crystal  symmetry  case  method  remark  result
bare tetragonal SrTiO3(001), TiO2-ended  -  recoil ejection of Sr from the surface, kick along the outward normal to the Sr atom, which has 12 Sr-O bonds to the surface and lies 1.85 Å below the highest atom, 1.21 nm² cell at 0 K, one trajectory after a recoil of 21.69 eV  r²SCAN molecular dynamics  -  local magnetic moment in the atomic spheres of the Sr at 7.85 fs 0.00 μ_B; local magnetic moment in the atomic spheres of the Sr at 16.09 fs 0.00 μ_B; local magnetic moment in the atomic spheres of the Sr at 23.66 fs 0.00 μ_B; local magnetic moment in the atomic spheres of the Sr at 33.55 fs 0.00 μ_B; local magnetic moment in the atomic spheres of the Sr at 41.9 fs 0.00 μ_B; local magnetic moment in the atomic spheres of the Sr at 51.72 fs 0.00 μ_B
gas-phase ion-pair formation e⁻ + Cu(nacnac)(C2H4) → Cu(C2H4)⁻ (as loosely held pieces) + nacnac⁺ (rearranged) + e⁻  -  nacnac: N,N'-dimethyl-2,4-pentanediiminato  r²SCAN-D4//ωB97X-D3(BJ)  not checked against measurements  thermodynamic threshold (T = 0 K) 8.59 eV
the reaction chd* → cyclo[CH2CHCHCHCHCH]* + H* on Ir(111) precovered with 2.9 CH2CHCH2 per nm²  -  1.03 nm² cell, chd: 1,3-cyclohexadiene  harmonic transition-state theory on r²SCAN+rVV10//rev-vdW-DF2  the same calculation in rev-vdW-DF2 missed its lab check on clean surfaces' barriers; the layer rearranges into a higher form than its reference, and a lower one may exist; may be too fast, as any rise to the separated fragments isn't counted  log10 k_f(200 °C) in s⁻¹ 8.3; log10 k_f(300 °C) in s⁻¹ 9.1; log10 k_f(400 °C) in s⁻¹ 9.7
tantalum nitride (TaN)  No. 187  phosphorus trapped by the nitrogen vacancy, P with 6 Ta and 8 N neighbors  r²SCAN+rVV10 on rescaled r²SCAN geometries  not checked against measurements; the small cell strains the interstitial, raising its energy  E_b of interstitial P to the vacancy (no ZPE, E_b > 0 for attraction) 9.24 eV; zero-point-corrected vacancy binding energy E_bind of interstitial P (ZPE from r2SCAN, positive when binding is favorable) 9.24 eV
amorphous indium gallium zinc oxide with an atomic ratio of In:Ga:Zn = 5:1:6  -  Ga atom (bonded to 4 O at 1.79 to 1.92 Å), quenched structure 6, no defects  r2SCAN  such values missed their lab check; a learned potential made the glass  NQCC C_Q for Ga-71 19.2 MHz; quadrupolar asymmetry parameter η_Q 0.79
ordered Hf0.5Zr0.5O2  No. 7  Si_Hf-W_Hf complex, polar orthorhombic phase, Hf and Zr in alternate (001) planes, charge -1, spin 3/2, about C1 symmetry, nucleus: O with 2 Zr at 2.00 to 2.14 Å and 1 W at 2.06 Å, 2.06 Å from the atom with the most spin  PBEsol on HSE06 geometries  -  isotropic hyperfine parameter a for ¹⁷O -3.19 MHz; anisotropic ¹⁷O hyperfine coupling constant b (A∥ = a + 2b) 1.76 MHz; net spin within the atom's Voronoi cell 0.110 electrons
a Si vacancy near the interface of pseudomorphic Si0.75Ge0.25 on Si(001)  -  3.4 Å into the Si from interface 1  r2SCAN  one site in one model; one charge is only metastable; the same calculation in HSE06 missed its lab check  E(+2/+1) − E_V, with E_V of Si0.75Ge0.25 -0.26 eV
niobium nitride (NbN)  No. 187  vacancy-assisted Bi migration, Nb sublattice, paired with V_Nb, rich limits at the elemental references or the onset of spontaneous vacancy formation, other compounds not considered  RPBE on r²SCAN geometries  the same calculation in r2SCAN missed its lab check; diffusion in real samples may be far faster  diffusion activation energy at the equilibrium vacancy concentration under Nb-rich conditions 5.44 eV; diffusion activation energy at the equilibrium vacancy concentration under N-rich conditions 3.53 eV
fluorinated monoclinic HfO2(-111) surface (18.3 F/nm²)  -  N atom (bonded to 2 C and Ta, and to Hf of the surface; N-C 1.49 Å, N-Ta 2.08 Å, N-surface Hf 2.36 Å) of intact adsorbed Ta(NMe2)5, surface coverage 0.76 nm⁻²  r²SCAN+rVV10  the surface is metastable, as it has a lower form; a bond of the surface opens  perpendicular height above the outermost heavy atom of the adsorbate-free substrate 2.0 Å
Al_Co at the coincidence interface of B20 CoSi(001) with O-terminated α-quartz SiO2(0001)  -  Co-site substitutional solute 1.3 Å off the interface plane, 1 solute per 1.54 nm², 8:7 surface-cell ratio, 0° in-plane rotation, SiO2 under 2.9% and 1.8% strain  r2SCAN  not checked against measurements; an idealized interface, with no sites tried inside the SiO2; the partner has distorted; r2SCAN probably overstates its magnetism; the host has moments that may be an artifact; the interface was relaxed in a higher electronic state  segregation energy relative to a substitutional site in bulk CoSi (negative = favorable segregation) -2.16 eV
amorphous In-Ga-Zn oxide (In:Ga:Zn = 1:1:4)  -  Zn atom (neighbours O at 1.88, 1.92 and 2.03 Å; nearest metal Zn at 2.64 Å; 1.77 Å from the defect) at an O vacancy with one H 2.3 Å away (charge 0; as H on metal; the missing O was bonded to 1 In and 3 Zn; the metals nearest to the vacant site are Zn at 1.7 Å, Zn at 1.8 Å, Zn at 1.8 Å, In at 2.3 Å and Ga at 3.6 Å)  HSE06 on r²SCAN geometries  a learned potential made the glass; it may ionize in a larger cell; this form is never the stable one in HSE06  spin-up minus spin-down s-electron count in the atomic PAW sphere 0.031 electrons; p-projected spin density integrated over the atomic PAW sphere 0.047 electrons; n_d↑ − n_d↓ in the atom's PAW sphere 0.013 electrons
amorphous gallium-zinc oxide (1:2 Ga:Zn)  -  Ga atom (neighbours O at 1.87, 1.90, 2.04 and 2.04 Å; H at 1.66 Å; nearest metal Zn at 2.96 Å; 1.66 Å from the defect) at interstitial H (charge -1; as H on metal; nearest metals Ga at 1.7 Å, Zn at 1.7 Å, Ga at 2.6 Å, Zn at 2.9 Å and Zn at 3.3 Å)  LAK ΔSCF on r²SCAN geometries  not checked against measurements; a learned potential made the glass; usually not the lowest form at this charge; without the cell's charged background, about 0.2 eV higher per unit of positive charge  XPS chemical shift ΔE_b of the Ga 2p level relative to its mean in the defect-free film 0.18 eV
amorphous In-Ga-Zn oxide (In:Ga:Zn = 1:2:1)  -  O atom (bonded to 2 Ga and 1 Zn; 3.93 Å from the defect) at interstitial H (charge -1; as a hydroxyl; nearest metals Zn at 2.5 Å, Zn at 2.5 Å, Ga at 2.6 Å, Ga at 2.6 Å and Ga at 2.9 Å)  r2SCAN  such values missed their lab check; a learned potential made the glass; metals trap two of the electrons, and in HSE06 such forms are almost never as stable as charge +1; includes a lasting rearrangement of the glass  oxygen-17 quadrupolar coupling C_Q 5.72 MHz; quadrupolar asymmetry parameter η_Q 0.53
O vacancy in the near-interface region of Al-doped HfO2/SiO2 on Si(001)  -  0.8 Å into the amorphous SiO2 from interface 2, the first interface of SiO2 with HfO2, total charge 0, reaction: Si-Si + H2 → Si-H + H-Si  r2SCAN  one path at one site in one model; may include a change elsewhere in the stack; not checked against measurements  forward activation energy 2.64 eV; energy of the transition state relative to the final state 2.86 eV; ΔE_rxn -0.23 eV
4H-silicon carbide  No. 186  Mo_Si, 4H polytype, charge 0, spin 1, on the quasi-cubic site of Si, about C3v symmetry, nucleus: C with 4 Si at 1.88 to 1.89 Å, 4.35 Å from the atom with the most spin, mean of 6 alike  DD-PBE0 on HSE06 geometries  -  isotropic HFCC for ¹³C 1.55 MHz; anisotropic ¹³C HFC A_aniso (A∥ = A_iso + 2A_aniso) 0.32 MHz; net spin within the atom's Voronoi cell 0.004 electrons
gaseous CuO  -  name: copper monoxide  PBE0-D3(BJ)//ωB97X-D3(BJ)  -  adiabatic electron affinity (EA_a) 1.41 eV
amorphous indium gallium zinc oxide with an atomic ratio of In:Ga:Zn = 2:1:2  -  Ga atom (with a share of the trapped electrons; neighbours O at 1.91, 1.96 and 2.01 Å; nearest metal In at 2.78 Å; 1.56 Å from the defect) at an O vacancy with one H 2.2 Å away (charge -1; as H on metal; the missing O was bonded to 3 In and 1 Ga; the metals nearest to the vacant site are Ga at 1.6 Å, In at 2.2 Å, In at 2.5 Å, In at 2.5 Å and Ga at 3.4 Å)  r2SCAN  a learned potential made the glass; it may ionize in a larger cell; metals trap two of the electrons, and in HSE06 such forms are almost never as stable as charge +1  s-electron gain inside the atomic sphere vs. the same atom with no defect 0.15
single Co adatom at a close-packed step on vicinal Pt(100)  -  -  transition-state theory on RPBE with r²SCAN+rVV10's prefactor  the same calculation in r2SCAN+rVV10 missed its lab check on barriers  hopping rate per path along the step edge, at its foot, at 25 °C 12 s⁻¹; hopping rate per path along the step edge, at its foot, at 100 °C 2700 s⁻¹; hopping rate per path along the step edge, at its foot, at 250 °C 1.3e+06 s⁻¹; hopping rate per path along the step edge, at its foot, at 400 °C 4e+07 s⁻¹
amorphous indium-gallium oxide (1:2 In:Ga)  -  O atom (bonded to 1 In and 2 Ga; 3.60 Å from the defect) at an O vacancy (charge +2; the missing O was bonded to 2 In and 1 Ga; nearest metals In at 1.6 Å, Ga at 2.6 Å, In at 2.6 Å, Ga at 3.1 Å and Ga at 3.6 Å)  r2SCAN  such values missed their lab check; a learned potential made the glass; includes a lasting rearrangement of the glass  oxygen-17 quadrupolar coupling C_Q 5.48 MHz; quadrupolar asymmetry parameter η_Q 0.50
decomposition of surface-bound C2H4 to 2 surface-bound CH2 fragments on the Rh(100) facet  -  -  RPBE//rev-vdW-DF2  not checked against measurements  reaction energy for separately adsorbed reactants and products 0.47 eV
amorphous indium-zinc oxide (1:1 In:Zn)  -  O atom (bonded to 3 In and 1 Zn; 2.71 Å from the defect) at an O vacancy holding two H (charge +2; as one H on metal and a hydroxyl; the missing O was bonded to 3 In; nearest metals In at 1.9 Å, In at 2.3 Å, In at 2.7 Å, Zn at 3.3 Å and Zn at 3.4 Å)  LAK on r²SCAN geometries  such values missed their lab check; a learned potential made the glass; includes a lasting rearrangement of the glass  oxygen-17 quadrupolar coupling C_Q -2.00 MHz
regular Si-O bond near the interface of SiO2 on the polar faces of 4H-SiC (model 4)  -  1.4 Å into the amorphous SiO2 from interface 1, the Si face, (0001), of 4H-SiC against SiO2, total charge 0, reaction: Si-O + H2O → Si-OH + H-O  HSE06  one path at one site in one model; not checked against measurements  E_IS − E(site⁰) − E(H2O, gas) -0.01 eV; apparent activation energy relative to the separated neutral site and gas-phase H2O 1.50 eV; energy of the reaction-path end point relative to the neutral site and H2O at infinite separation 0.86 eV
amorphous Al2O3 surface at a coverage of 7.2 OH per nm²  -  N atom (in a molecule with no bond to the surface; bonded to 2 C and Si; accepting an H bond from O) of intact adsorbed SiMe3(NEt2), surface coverage 0.90 nm⁻²  r²SCAN+rVV10  one small patch, and a learned potential made the glass; the surface is metastable, as it has a lower form  N–C bond length 1.48 Å; N–Si bond length 1.78 Å; accepted H-bond length (H···acceptor, O donor) 1.67 Å; perpendicular height above the outermost heavy atom of the adsorbate-free substrate 1.2 Å
Ru  P63/mmc  Ar migration by the interstitial mechanism, in the fastest direction, within the (001) plane  RPBE + harmonic transition-state theory on rescaled r²SCAN geometries and vibrations  not checked against measurements; the small cell strains the interstitial, raising its energy; the small cell strains the saddle, raising its energy; most of the impurity would be trapped at vacancies, so a measured diffusivity would be lower  log10 diffusivity (m²/s, T = 100 °C) -17.4; log10 diffusivity (m²/s, T = 400 °C) -12.5; log10 diffusivity (m²/s, T = 800 °C) -10.2; activation energy for diffusion from the Arrhenius slope at 400 °C 0.81 eV; common logarithm of the diffusion frequency factor D₀ in m²/s at 400 °C -6.4
amorphous indium-zinc oxide (1:3 In:Zn)  -  O atom (neighbours Zn at 1.92 Å (which has 4 O), Zn at 1.94 Å (4 O), In at 2.08 Å (5 O), Zn at 2.08 Å (4 O); 2.96 Å from the defect) at an O vacancy holding one H (charge +1; as H on metal; the missing O was bonded to 1 In and 3 Zn; nearest metals Zn at 1.8 Å, In at 2.1 Å, Zn at 2.5 Å, Zn at 2.6 Å and Zn at 2.9 Å)  r2SCAN  such values missed their lab check; a learned potential made the glass  oxygen-17 quadrupolar coupling C_Q -3.10 MHz; quadrupolar asymmetry parameter η_Q 0.32
zirconium disilicide (ZrSi2)  No. 63  diffusion of interstitial Ti, unit cell chosen so that c < a < b  optB86b-vdW on r²SCAN geometries  not checked against measurements  diffusion barrier along [100] 1.90 eV; barrier to migration parallel to the (010) plane 2.01 eV; upper bound on the migration barrier for three-dimensional diffusion 4.25 eV; transition-state solution energy of Ti, highest saddle, vs. elemental bulk Ti 3.54 eV
aluminum (Al)  No. 225  Ti–Ti solute pair (both atoms on Al lattice sites), supercell of 108 sites, pair distance 4.96 Å, ideal sites 4.88 Å apart, 2 shared host neighbours  RPBE on rescaled r²SCAN geometries  the same calculation in r2SCAN missed its lab check on indium's pairs in Cu and Ag  pair binding energy (positive when binding is favorable) 0.020 eV
Hf0.5Zr0.5O2 (polar orthorhombic Pca2₁) doped with Sr on 6.25% of the cation sublattice and charge-balanced by vacancies on 3.12% of O sites  -  (001) film, biaxial strain ε = 0%, one Hf15Zr15Sr2O62 quasirandom cell, lowest-lying unconstrained +P to −P path found, 32 f.u.  HSE06 on r²SCAN+rVV10 geometries  -  calculated E_g (at the transition state) 5.35 eV
amorphous indium-zinc oxide (5:1 In:Zn)  -  O atom (bonded to 3 In and 1 Zn; 2.32 Å from the defect) at an O vacancy (charge 0; the missing O was bonded to 3 In; nearest metals In at 2.3 Å, In at 2.3 Å, In at 2.4 Å, In at 2.8 Å and In at 3.2 Å)  r2SCAN  not checked against measurements; a learned potential made the glass; with the core hole its sign may differ  initial-state O 1s core-level binding energy shift relative to the O average in the defect-free film 0.79 eV; initial-state ΔBE(O 1s) vs. the same atom without the defect -0.03 eV
Br-terminated Si(100)-(2×1) (one Br per dimer atom)  -  one impact of a neutral 25 eV Kr atom, normal incidence, aim point 0.1 Å from the highest-lying Si, line–atom distances 0.77 Å (Br, 2.1 Å above top) and 0.10 Å (Si, at top), 0 K slab, depth = distance below the highest host atom, negative when above  r²SCAN molecular dynamics  one trajectory, not a mean  projectile depth d(t = 1.3 fs) -6.00 Å; projectile depth d(t = 9.8 fs) -5.35 Å; projectile depth d(t = 18.4 fs) -4.70 Å; projectile depth d(t = 27.3 fs) -4.06 Å; projectile depth d(t = 38.4 fs) -3.45 Å; projectile depth d(t = 41.3 fs) -3.34 Å
atomic H on the Cu(100) surface  -  the most weakly bound atom of an adsorbed layer of 10.2 H atoms/nm² (6 per cell), with the others left on the surface, most stable site  rev-vdW-DF2  metastable, as a structure with another adatom moved lies lower  H vibrational frequency (lowest of three modes, frozen lattice) 479 cm^-1; H local vibrational mode (LVM) frequency, middle of three, host frozen 588 cm^-1; H vibrational frequency (highest of three modes, frozen lattice) 615 cm^-1
rock salt-type ZnO:Li,Sc (4.17% Li, 4.17% Sc, relative to all cations)  -  unstressed, disorder represented by a single Zn44Li2Sc2O48 quasirandom cell  HSE06 on r²SCAN+rVV10 geometries  this method missed its lab check  calculated E_g (counting any defect levels) 3.02 eV